Calculations on WS$_{2}$ grown at 900 °C (anion share 0) with Nb at a doping level of 10^17.3 cm⁻³ with VASP (PBEsol with hybrid band edges) (remark: an upper limit) yield a compensating charge density (log10 of the value in cm⁻³) of 12.